Calculations on Mn₃CdGe₂ in P6/mmm with PBEsol+SOC yield an electronic DOS in a window of about ±0.2 eV centered on the Fermi energy of 0.681 states/eV per atom, a max. atomic spin moment ms of 2.340 Bohr magnetons and a maximum magnitude of the site-projected orbital moment of 0.014 Bohr magnetons.
Calculations on Ti₃NbN in Pm3̄m (with the lattice vectors of Hf₃NbN) with r2SCAN yield an electronic DOS in a window of about ±0.2 eV centered on the Fermi energy of 0.657 states/eV per atom, an isotropic shear modulus μ (Hill approximation) of 47.79 GPa, a Hill-averaged Young's modulus of 119.4 GPa, a second-order elastic constant C11 of 109.8 GPa, a second-order elastic constant C12 of 63.96 GPa and a second-order elastic constant C44 of 77.77 GPa.
Calculations on SrAg₄Zn in P6̄m2 ((0001)-plane biaxial strain: +2%) with optB88-vdW (remark: doubtful) yield an electronic DOS in a window of about ±0.2 eV centered on the Fermi energy of 0.427 states/eV per atom.
Calculations on BaHg₂P₂ in P3̄m1 with HSE06 yield an electronic DOS in a window of about ±0.2 eV centered on the Fermi energy of 0.031 states/eV per atom.
With AM05, we obtain for epsilon-Ag₃Sn ([010], [001] shear strain component = +3%) an electronic DOS in a window of about ±0.2 eV centered on the Fermi energy of 0.283 states/eV per atom.
With PBEsol, we obtain for Ni₂CuIn₂ in P3m1 (with the lattice vectors of Ni₂AgIn₂) an electronic DOS in a window of about ±0.2 eV centered on the Fermi energy of 0.616 states/eV per atom.
Calculations on Nb2PtNi in P21/m with mBEEF (remark: doubtful) yield an electronic DOS in a window of about ±0.2 eV centered on the Fermi energy of 0.895 states/eV per atom.
Calculations on 1T-molybdenum disulfide (at 2 gigapascals) with GFN1-xTB (tight binding) (remark: doubtful: it relaxed to a cell whose proportions differ from the given one's by over 8%) yield an electronic DOS in a window of about ±0.2 eV centered on the Fermi energy of 0.573 states/eV per atom and a Fermi-surface average of vF of 3.079 10⁵ m/s.
With HSE03, we obtain for U2Zr in P6/mmm an electronic DOS in a window of about ±0.2 eV centered on the Fermi energy of 1.290 states/eV per atom and a Fermi-surface average of vF of 2.776 10⁵ m/s.
With r2SCAN, we obtain for Sc₄SnSiS₂ in I4̄m2 an electronic DOS in a window of about ±0.2 eV centered on the Fermi energy of 0.189 states/eV per atom, an isotropic shear modulus μ (Hill approximation) of 49.42 GPa, a Hill-averaged Young's modulus of 123.6 GPa, a second-order elastic constant C11 of 187.2 GPa, a second-order elastic constant C12 of 30.27 GPa and a second-order elastic constant C13 of 28.65 GPa.
Calculations on Sr₂MgCd₃Sb₂Bi₂ in Cm with PBEsol yield an electronic DOS in a window of about ±0.2 eV centered on the Fermi energy of 0.029 states/eV per atom.
Calculations on LaZnGa in Imm2 with rev-vdW-DF2 yield an electronic DOS in a window of about ±0.2 eV centered on the Fermi energy of 0.609 states/eV per atom.